Simulation summary

[r2SCAN] Ni₇Cu₂ [P-31m], neutral copper vacancy, supercell of 27 atoms: average nearest-neighbor outward relaxation at the defect site = -0.029 angstrom, largest displacement of a host atom = 0.039 angstrom
[PBEsol] Ti₄MnAu₃ [P4/mmm], neutral gold-on-titanium antisite (13-fold site), supercell of 32 atoms: average nearest-neighbor outward relaxation at the defect site = 0.038 angstrom, largest displacement of a host atom = 0.102 angstrom
[PBEsol] SnGe₁₃ [Imm2], neutral germanium vacancy (site 3 of 7), supercell of 28 atoms (remark: doubtful: a label or description may not fit the structure that was computed): average nearest-neighbor outward relaxation at the defect site = -0.554 angstrom, largest displacement of a host atom = 1.948 angstrom
[r2SCAN] SrZnC₂N₄ [P2₁/m], neutral carbon-on-zinc antisite, supercell of 32 atoms: average nearest-neighbor outward relaxation at the defect site = -0.233 angstrom, largest displacement of a host atom = 0.814 angstrom
[r2SCAN] InGa3Al3As7 [Cm], neutral Al-on-Ga antisite (site 3 of 3), 42-atom cell: average nearest-neighbor outward relaxation at the defect site = -0.002 angstrom, largest displacement of a host atom = 0.005 angstrom
[r2SCAN+D3(BJ)] AlSCl [P21/m], neutral Al vacancy, 48-atom cell: average nearest-neighbor outward relaxation at the defect site = -0.305 angstrom, largest displacement of a host atom = 1.241 angstrom
[PBEsol] Cs₂SnZn₂Te₄ [P-1], neutral cesium vacancy, supercell of 27 atoms: average nearest-neighbor outward relaxation at the defect site = -0.024 angstrom, largest displacement of a host atom = 0.140 angstrom
[PBEsol] MgCe₂Si₂ [P4/mbm], neutral magnesium vacancy, supercell of 30 atoms: average nearest-neighbor outward relaxation at the defect site = 0.063 angstrom, largest displacement of a host atom = 0.087 angstrom
[r2SCAN] ordered Mg₀.₅Zn₀.₅La₂ [P4/mmm], neutral magnesium vacancy, supercell of 24 atoms: average nearest-neighbor outward relaxation at the defect site = -0.184 angstrom, largest displacement of a host atom = 0.184 angstrom
[r2SCAN] ordered Sn₀.₁₂₅Ge₀.₈₇₅ [Pm], neutral germanium vacancy (site 11 of 14), supercell of 32 atoms: average nearest-neighbor outward relaxation at the defect site = -0.476 angstrom, largest displacement of a host atom = 1.807 angstrom
[HSE06] Ga₆AlP₅As₂ [Cm], neutral phosphorus vacancy (site 5 of 5), supercell of 42 atoms: average nearest-neighbor outward relaxation at the defect site = -0.181 angstrom, largest displacement of a host atom = 0.400 angstrom
[r2SCAN] ordered PdSe₀.₅S₁.₅ [P2₁], neutral palladium vacancy (next to 2 S and 2 Se), supercell of 24 atoms: average nearest-neighbor outward relaxation at the defect site = -0.010 angstrom, largest displacement of a host atom = 0.163 angstrom
[r2SCAN] Y₈As₃PS₃ [R-3m], neutral phosphorus-on-sulfur antisite, supercell of 30 atoms: average nearest-neighbor outward relaxation at the defect site = -0.024 angstrom, largest displacement of a host atom = 0.034 angstrom
[r2SCAN] Ti₂Zr₂MoC₅ [R3m], neutral zirconium-on-molybdenum antisite, supercell of 40 atoms: average nearest-neighbor outward relaxation at the defect site = 0.060 angstrom, largest displacement of a host atom = 0.060 angstrom
[r2SCAN] RuPtNi₂Al₄ [P4mm], neutral aluminum vacancy (next to 6 Al, 4 Ni and 4 Pt), supercell of 32 atoms: average nearest-neighbor outward relaxation at the defect site = -0.012 angstrom, largest displacement of a host atom = 0.108 angstrom
[r2SCAN+rVV10] W₂Mo₂STe₇ [P3m1], neutral tellurium vacancy (site 3 of 7), supercell of 36 atoms: average nearest-neighbor outward relaxation at the defect site = 0.130 angstrom, largest displacement of a host atom = 0.240 angstrom